[r2SCAN meta-GGA] BiCa2PO6 [Cmc21]: m_e* = 0.94 m0
[DFT-LDA] NiKO6I [P312], under uniaxial strain of -1.2% in the [0001] direction: m_e* = 2.71 m0
[HSE06+D3] hafnium trisulphide [P21/m], uniaxial strain ∥ [100]: +3%, transverse dimensions constant: m_e* = 0.59 m0
[GGA-PBEsol] NiPtHf2Ge2 [R3m] (remark: doubtful: two programs disagree under PBEsol): m_e* = 0.73 m0
[r2SCAN+D3(BJ)] O2BrF [Cc] (remark: doubtful): m_e* = 1.61 m0
[TASK] InNaGeS4 [I-4]: m_e* = 0.82 m0
[DFT-LDA] C8H26Al2N4 [P-1], 6 GPa: m_e* = 1.40 m0
[GGA-PBEsol] Zn2PN3 [Cmc21], uniaxial strain ∥ [100]: +2.4%, transverse dimensions constant: m_e* = 0.32 m0
[DFT-LDA] AlCd2LiTe4 [I-42m]: m_e* = 0.13 m0
[GGA-PBEsol] Zn3NaCsO4 [Cm]: m_e* = 0.25 m0
[mBJ] InSiO3 [P-31m], under uniaxial strain of -2% in the [1-100] direction: m_e* = 0.46 m0
[r2SCAN+D3(BJ)] C15H15N3O2 [P-1], 3 GPa: m_e* = 2.16 m0
[HSE06 hybrid DFT] LaBaNO [R3m], -2.4% biaxial (0001) strain at constant perpendicular cell length: m_e* = 0.54 m0
[rVV10] C16H22Br6F2N2Si [P-1]: m_e* = 2.16 m0
[GGA-PBEsol] ZnCd2MgTe4 [R3m], 30% unlike-species pairs, R3m ordering: m_e* = 0.09 m0
[r2SCAN+rVV10] CI3F [Pnma], at 1.5 GPa (remark: doubtful): m_e* = 1.51 m0
[GGA-PBEsol] AlIn5As2P4 [P1]: m_e* = 0.06 m0
[GGA-PBEsol] CsGeSbI6 [P-31m]: m_e* = 0.89 m0
[HSE06 hybrid DFT] A-type yttrium sesquioxide: m_e* = 0.75 m0
[GGA-PBEsol] PbBeN2 [I-42d] (remark: doubtful: the gap is so narrow that the bands may be inverted): m_e* = 0.05 m0
[rVV10] C20H14S2 [P21/c], 4 GPa: m_e* = 1.19 m0
[GGA-PBEsol] Zn3MgSe3Te [Amm2]: m_e* = 0.11 m0
[r2SCAN meta-GGA] BeSiAs2 [Amm2] (remark: doubtful: the gap is so narrow that the bands may be inverted): m_e* = 0.26 m0
[vdW-DF-cx] caesium hexafluoroaluminate [I4/mmm]: m_e* = 0.44 m0